Simulation summary

α-aluminium oxide (R$\bar{3}$c), (C$_\text{Al}$–Ga$_\text{Al}$) defect complex, charge-state-specific ground-state geometry by HSE06 hybrid DFT (remark: not checked against measurements) => ΔE^f (q = +1, E$_F$ = E$_v$, hydrostatic, ΔV/V$_0$ = -1.5%) 121 meV, ΔE^f (q = +1, E$_F$ = E$_v$, hydrostatic, ΔV/V$_0$ = +1.5%) -129 meV, formation enthalpy change of the defect in charge state +1 with -2% equibiaxial strain in the (001) plane, Fermi energy at the valence-band edge 69 meV, formation enthalpy change of the defect in charge state +1 with +2% equibiaxial strain in the (001) plane, Fermi energy at the valence-band edge 74 meV, E$_{form}$(ε = -1%) − E$_{form}$(ε = 0), uniaxial σ ∥ [100], q = +1, E$_F$ = E$_V$, lowest-energy orientation 11 meV, E$_{form}$(ε = +1%) − E$_{form}$(ε = 0), uniaxial σ ∥ [100], q = +1, E$_F$ = E$_V$, lowest-energy orientation 11 meV
amorphous Ga2O3, Ga atom (bonded to 4 O and 1 H; to 4 O without the defect; 1.78 Å from the defect) at an O vacancy holding one H (charge +1; as H on metal; the missing O was bonded to 3 Ga; nearest metals Ga at 1.8 Å, Ga at 2.2 Å, Ga at 2.3 Å, Ga at 3.1 Å and Ga at 3.6 Å) by HSE06 on r²SCAN geometries (remark: such values missed their lab check; a learned potential made the glass) => ⁷¹Ga NMR quadrupolar coupling parameter C_Q -27.6 MHz
amorphous In-Ga-Zn oxide (In:Ga:Zn = 3:1:1), O atom (neighbours Zn at 1.89 Å (which has 4 O), In at 2.19 Å (6 O), In at 2.21 Å (5 O), In at 2.27 Å (5 O); 3.0 Å from the defect) at an O vacancy (charge 0; the missing O was bonded to 3 In and 1 Zn; nearest metals In at 2.0 Å, In at 2.1 Å, Zn at 2.5 Å, In at 2.7 Å and Zn at 2.9 Å) by LAK on r²SCAN geometries (remark: such values missed their lab check; a learned potential made the glass; it may ionize in a larger cell; the sign means little, as η is near 1) => nuclear quadrupole coupling constant C_Q of ¹⁷O 1.75 MHz, electric field gradient asymmetry parameter 0.82
Sc at the Σ13 symmetric tilt grain boundary of bcc Mo with boundary plane (431) and tilt axis [$\bar{1}$11], most stable solute configuration, Γ = 1/1.01 atoms/nm² by r2SCAN meta-GGA => shortest Sc–Mo interatomic distance involving the solute 2.79 Å, net Bader charge of the Sc solute 1.45 e, scandium solute atomic volume from Voronoi analysis 18.9 Å³
low-cristobalite SiO$_2$(101) carrying 4.9 non-geminal silanols per nm², with 2.5 HF per nm² added, one impact of a neutral 25 eV Ar atom, perpendicular impact, aimed 1.30 Å laterally from an O atom 1.1 Å beneath the top and 0.26 Å from a Si atom 2.1 Å beneath the top, 0 K slab, at the instant of greatest force on the projectile by PBEsol on r²SCAN geometries (remark: not checked against measurements; one trajectory, not a mean) => E$_{pot}$ relative to the resting slab plus the isolated projectile 12.53 eV
interstitial hydrogen near the interface of a HfO$_2$ layer on In-terminated InAs(001), 4.7 Å into the amorphous HfO2 from interface 2, the lower cation-terminated (001) face of InAs against HfO2, bonded to 1 O at charge +1, bonded to 2 Hf at charge -1 by HSE06 hybrid DFT (remark: one site in one model; one charge is only metastable; this method missed its lab check; includes rebonding) => mass-weighted displacement ΔQ between charge states +1 and 0 9.3 amu^½ Å
3C-SiC (F-43m), Al on Si's site next to C on Si's site, 3C polytype, charge 0, spin 1/2, about Cs symmetry, nucleus: Si with 4 C at 1.86 to 1.94 Å, 1.94 Å from the atom with the most spin, mean of 2 alike by HSE06 hybrid DFT (remark: the isotropic part lacks core polarization) => Si-29 contact hyperfine constant 24.6 MHz, ²⁹Si anisotropic hyperfine parameter b (with A∥ = a + 2b) -1.36 MHz
Al$_3$GaP$_4$ (P$\bar{4}$3m), Re$_\text{Ga}$, ordered alloy by r2SCAN meta-GGA (remark: the spin is unsure) => Re local moment for q = -1 (PAW sphere) 0.43 μB
In-Ga-Zn oxide (amorphous, 1:2:1 metal atomic ratio), O atom (bonded to 1 In, 2 Ga and 1 Zn; 2.69 Å from the defect) at interstitial H (charge -1; as a hydroxyl; nearest metals Ga at 2.3 Å, Ga at 2.4 Å, In at 2.5 Å, Ga at 2.6 Å and In at 2.9 Å) by r2SCAN meta-GGA (remark: not checked against measurements; a learned potential made the glass; metals trap two of the electrons, and in HSE06 such forms are almost never as stable as charge +1; includes a lasting rearrangement of the glass; without the cell's charged background, about 0.2 eV higher per unit of positive charge; with the core hole its sign may differ) => O 1s BE shift (initial state only) vs. mean O BE of the defect-free film 0.32 eV, O 1s BE shift (initial state only, same atom, defective minus pristine) -0.48 eV
rutile-structured SnO$_2$(110) after surface fluorination to 9.3 F/nm², reaction Sn(OiPr)3* + F* → Sn vacancy + SnF(OiPr)3(g) at a top Sn atom (originally bonded to 5 O and 1 F), lateral cell area of 1.29 nm² by HSE06-D3(BJ)//r²SCAN+rVV10 (remark: not checked against measurements; a state may be metastable; sensitive to the slab's thickness) => desorption energy of the volatile etch product 3.38 eV
surface reaction CCHCHCHC(ads) → CHCHCHC(ads) + C(ads) on nitrogen-covered Ir(111) (3.9 N atoms/nm²), simulation cell of 1.03 nm² in the surface plane by RPBE//rev-vdW-DF2 (remark: the barrier may be too high, as the path starts above the reactants' lowest state; the saddle has no imaginary mode on a rigid slab; the layer rearranges into a higher form than its reference, and a lower one may exist) => activation energy from the adsorbed reactant 1.90 eV, reverse reaction barrier with respect to separately adsorbed products 0.46 eV, E$_{TS}$(covered) − E$_{TS}$(clean), both relative to the gas phase 0.94 eV
perovskite CaTiO$_3$ with 2 Er substituting for Ti and 1 O vacancy per 8 formula units, minimum-energy configuration among those sampled, fully optimized, P1 symmetry, a ≤ b ≤ c in pseudocubic notation by DFT-LDA (remark: not checked against measurements; includes local shifts around the defects) => average polar shift of Ti in the a direction 0.064 Å, mean Ti polar displacement ⟨u$_b$⟩ 0.020 Å, site-averaged Ti polar displacement δ$_c$ 0.092 Å
gas-phase reaction Ti(hmds)(OMe)3 → Ti(OMe)3 + hmds, hmds: bis(trimethylsilyl)amido by a collision-limit estimate on CCSD(T)//PBE0-D3(BJ) (remark: not checked against measurements) => log10 of the upper limit to the high-pressure-limit rate constant (s⁻¹) at 200 °C -21.2, log10 of the upper limit to the high-pressure-limit rate constant (s⁻¹) at 300 °C -13.6, log10 of the upper limit to the high-pressure-limit rate constant (s⁻¹) at 400 °C -8.3
a Ga vacancy near the interface of Al2O3 on In0.5Ga0.5As(110), 9.1 Å into the In0.5Ga0.5As from interface 2, the lower (110) face of In0.5Ga0.5As against Al2O3, at a site bonded to 4 As, Fermi level at the VBM of In0.5Ga0.5As, against α-Ga by r2SCAN meta-GGA (remark: one site in one model; the defect moves or rebonds away from this site; not checked against measurements) => formation energy of the defect with charge q = +3 3.70 eV, formation energy of the defect with charge q = +2 3.52 eV, formation energy of the defect with charge q = +1 2.87 eV, formation energy of the defect with charge q = 0 3.43 eV
divanadium nitride (P$\bar{3}$1m), vacancy-mediated K diffusion, substitutional on the V site, paired with a V vacancy, chemical potentials limited by the elemental phases or spontaneous vacancy formation, competing compounds neglected by optB86b-vdW on r²SCAN geometries (remark: the same calculation in r2SCAN missed its lab check; diffusion in real samples may be far faster) => diffusion activation energy at the equilibrium vacancy concentration under V-rich conditions 4.60 eV, diffusion activation energy at the equilibrium vacancy concentration under N-rich conditions 2.95 eV
intermediate complex in the ligand exchange TaF$_5$ + Ga(CH$_3$)$_3$ → Ta(CH$_3$)F$_4$ + Ga(CH$_3$)$_2$F in the gas phase, singlet, with both the reactant and the product bonds by ωB97M-V//ωB97X-D3(BJ) (remark: not checked against measurements) => relative enthalpy at 298 K (vs. separated reactants) -62.8 kJ/mol
CoSi$_2$(110)/Pca2_1-Hf$_{0.5}$Zr$_{0.5}$O$_2$(001)/CoSi$_2$(110) heterostructure under short-circuit boundary conditions, 8-cation-layer single-domain film, chemically ordered alloy, fluorite-type CoSi$_2$ electrodes strained to match it, atomically abrupt interfaces, cubic fluorite as the polarization reference by LDA on r²SCAN+rVV10 geometries (remark: the same calculation in r2SCAN+rVV10 missed its lab check; includes any change in the interface's bonding) => change in electron Schottky barrier height on polarization reversal (P away from minus toward the electrode) -0.41 eV
atomic Si adsorbed on Ni-terminated δ-Ni2Si(100) (axes b < a < c) precovered with 13.4 Si per nm², simulation cell of 1.05 nm² in the surface plane by rev-vdW-DF2 (remark: this method missed its lab check on clean surfaces; the surface itself rearranges) => shift in adsorption energy vs. the clean surface (positive if weaker) 0.48 eV
zinc-blende InP (F-43m), B on In's site next to interstitial H, charge -1, C3v symmetry, atom: the defect's H, with 1 B as neighbours by r2SCAN meta-GGA (remark: the defect has a further local mode, which wasn't calculated) => on-site force constant along the stiffest axis (all other atoms fixed) 19.8 eV/Å², self-force constant along the middle principal axis with the rest of the lattice frozen 3.61 eV/Å², self-force constant along the softest principal axis with the rest of the lattice frozen 3.61 eV/Å², ΔZPE (H − D, harmonic approximation) 76 meV
Si-for-C substitution in the near-interface region of the SiO$_2$/4H-SiC(1$\bar{1}$00) stack, 4H-SiC side of interface 1, depth 1.9 Å, site with 4 Si neighbors by HISS (remark: one site in one model; shallow levels aren't counted) => lowest-formation-energy charge state with the Fermi level at the valence band edge of 4H-SiC 1 e, thermodynamically stable charge state with the Fermi level at the 4H-SiC CBM 0.00 e
clean rutile TiO$_2$(110), ordered monolayer of the carboxylic acid C12H24O2 (R-COOH → RCOO* + H*, R = undecyl, H* on a surface anion), grafting density 2.61 molecules/nm², 1 per simulation cell by rev-vdW-DF2 (remark: this kind of calculation missed its lab check; sensitive to the slab's thickness; such changes were mostly too negative) => ΔΦ (vacuum level shift, no band bending) -1.47 eV
alpha-quartz GeO2 (P3121), Al on Ge's site next to Y on Ge's site, charge 0 by r2SCAN meta-GGA (remark: such values missed their lab check) => initial-state O 1s core-level shift ΔE$_B$ with respect to the perfect crystal for the atom at 4.0 Å from the defect centre 0.70 eV, initial-state O 1s core-level shift ΔE$_B$ with respect to the perfect crystal for the atom at 4.5 Å from the defect centre 0.00 eV
H-terminated Si(111) (one H per surface Si atom), etch step (*Si)SiBr3 + HBr(g) → *SiH + SiBr4(g) (HBr breaking the last Si-Si back bond; once the site has reacted with 2 HBr), periodic slab with a lateral area of 1.15 nm² by transition-state theory on r²SCAN+rVV10 (remark: this method missed its lab check on barriers) => log base 10 of the number of barrier crossings per second per open site from the gas at 25 °C and 1 Torr -15.1, log base 10 of the number of barrier crossings per second per open site from the gas at 250 °C and 1 Torr -7.2, log base 10 of the number of barrier crossings per second per open site from the gas at 600 °C and 1 Torr -2.8, common logarithm of the rate coefficient in s⁻¹ for crossing the barrier from the adsorbed state at 25 °C -8.7, common logarithm of the rate coefficient in s⁻¹ for crossing the barrier from the adsorbed state at 250 °C 0.4
vapor-phase ligand metathesis of CuI with AlH(CH$_3$)$_2$ giving CuH and Al(CH$_3$)$_2$I by collision-limit rate theory on r²SCAN-D4//ωB97X-D3(BJ) (remark: not checked against measurements; no saddle was found, and the real rate may be far lower; the pair may be trapped as a complex) => log10 rate constant (upper bound, cm3 molecule-1 s-1, 100 °C, high-P limit) -9.5, log10 rate constant (upper bound, cm3 molecule-1 s-1, 200 °C, high-P limit) -9.6, log10 rate constant (upper bound, cm3 molecule-1 s-1, 300 °C, high-P limit) -9.6, log10 rate constant (upper bound, cm3 molecule-1 s-1, 400 °C, high-P limit) -9.6